Computed values

Task: estimate the r²SCAN+rVV10 with HSE06 band edges result for the aluminum phosphide (110)/cubic zinc sulfide (110) interface.
Answer: VBO (AlP relative to ZnS) 0.725 eV and CBO (AlP relative to ZnS) -0.414 eV